DFT-r2SCAN gives cubic Mg3Ir2Al intermetallic in Fd-3m, cubic a lightness (L*) of 78, a CIE a* of 2, a CIELAB yellow-blue coordinate b* of 0.00 and a C* value in CIELAB color space of 2.

DFT-r2SCAN predicts that LaScIr2Ga2 in P-3m1 has a lightness (L*) of 81, a CIE a* of -4, a CIELAB yellow-blue coordinate b* of 7 and a C* value in CIELAB color space of 8.

DFT-r2SCAN predicts that Heusler AlCrFe2 has a lightness (L*) of 79, a CIE a* of 4, a CIELAB yellow-blue coordinate b* of -2 and a C* value in CIELAB color space of 4.

DFT-r2SCAN gives tetragonal Nb5GaSn2 intermetallic in I4/mcm, tetragonal a lightness (L*) of 78, a CIE a* of 0.00, a CIELAB yellow-blue coordinate b* of 3 and a C* value in CIELAB color space of 3.

DFT-r2SCAN gives hexagonal nickel zinc germanide (Ni6Zn2Ge) in P-62m, hexagonal a lightness (L*) of 79, a CIE a* of 0.00, a CIELAB yellow-blue coordinate b* of 7 and a C* value in CIELAB color space of 7.

r2SCAN+rVV10 gives monoclinic strontium lanthanum zinc arsenide (Sr2LaZn2As4) in C2/m, monoclinic a lightness (L*) of 67, a CIE a* of -2, a CIELAB yellow-blue coordinate b* of -5 and a C* value in CIELAB color space of 6.

r2SCAN+rVV10 gives tetragonal La2GeS in I41/amd, tetragonal a lightness (L*) of 63, a CIE a* of 3, a CIELAB yellow-blue coordinate b* of -1 and a C* value in CIELAB color space of 3.

DFT-r2SCAN predicts that Ca2RhIr3As4 in P-4m2 has a lightness (L*) of 75, a CIE a* of 3, a CIELAB yellow-blue coordinate b* of 9 and a C* value in CIELAB color space of 9.

DFT-r2SCAN predicts that WAlSi in P3212 has a lightness (L*) of 72, a CIE a* of 0.00, a CIELAB yellow-blue coordinate b* of 3 and a C* value in CIELAB color space of 3.

DFT-r2SCAN gives tetragonal Pd4Au5Zn intermetallic in P4/mmm, tetragonal a lightness (L*) of 82, a CIE a* of 2, a CIELAB yellow-blue coordinate b* of 5 and a C* value in CIELAB color space of 5.

DFT-r2SCAN gives CrB-type ZrSi a lightness (L*) of 74, a CIE a* of 2, a CIELAB yellow-blue coordinate b* of 2 and a C* value in CIELAB color space of 2.

DFT-r2SCAN gives tetragonal VMoRu2 intermetallic in P4/mmm, tetragonal a lightness (L*) of 84, a CIE a* of 1, a CIELAB yellow-blue coordinate b* of 0.00 and a C* value in CIELAB color space of 1.

DFT-r2SCAN gives ScAg2Al in P63/mmc a lightness (L*) of 77, a CIE a* of 0.00, a CIELAB yellow-blue coordinate b* of 2 and a C* value in CIELAB color space of 2.

DFT-r2SCAN gives tetragonal Mo2Pd3 intermetallic in I4/mmm, tetragonal a lightness (L*) of 84, a CIE a* of 0.00, a CIELAB yellow-blue coordinate b* of 5 and a C* value in CIELAB color space of 5.

DFT-r2SCAN predicts that orthorhombic Mg6Ag5Au intermetallic in Cmmm, orthorhombic has a lightness (L*) of 91, a CIE a* of -4, a CIELAB yellow-blue coordinate b* of -4 and a C* value in CIELAB color space of 5.

r2SCAN+rVV10 predicts that monoclinic La6Sb3AsS2 in C2/m, monoclinic has a lightness (L*) of 63, a CIE a* of -1, a CIELAB yellow-blue coordinate b* of -3 and a C* value in CIELAB color space of 3.

DFT-r2SCAN gives hexagonal La3RhIn3Pb2 intermetallic in P-62m, hexagonal a lightness (L*) of 75, a CIE a* of 2, a CIELAB yellow-blue coordinate b* of -3 and a C* value in CIELAB color space of 4.

r2SCAN+rVV10 predicts that cubic La3Rh3Bi4 intermetallic in I-43d, cubic has a lightness (L*) of 70, a CIE a* of -2, a CIELAB yellow-blue coordinate b* of -3 and a C* value in CIELAB color space of 3.

DFT-r2SCAN predicts that tetragonal BaZn11 intermetallic in I41/amd, tetragonal has a lightness (L*) of 89, a CIE a* of 0.00, a CIELAB yellow-blue coordinate b* of 1 and a C* value in CIELAB color space of 1.

DFT-r2SCAN predicts that monoclinic Sr3Ag4In2 intermetallic in C2/m, monoclinic has a lightness (L*) of 86, a CIE a* of -5, a CIELAB yellow-blue coordinate b* of 2 and a C* value in CIELAB color space of 5.

DFT-r2SCAN gives tetragonal WFe2Pt intermetallic in P4/mmm, tetragonal a lightness (L*) of 81, a CIE a* of 2, a CIELAB yellow-blue coordinate b* of 1 and a C* value in CIELAB color space of 2.

DFT-r2SCAN gives PdGaSi in F-43m a lightness (L*) of 74, a CIE a* of 6, a CIELAB yellow-blue coordinate b* of -8 and a C* value in CIELAB color space of 10.

DFT-r2SCAN gives tetragonal Hf4NiPt intermetallic in I422, tetragonal a lightness (L*) of 80, a CIE a* of 0.00, a CIELAB yellow-blue coordinate b* of 3 and a C* value in CIELAB color space of 3.

DFT-r2SCAN predicts that tetragonal ZrTaFe2 intermetallic in P4/mmm, tetragonal has a lightness (L*) of 78, a CIE a* of 2, a CIELAB yellow-blue coordinate b* of 1 and a C* value in CIELAB color space of 2.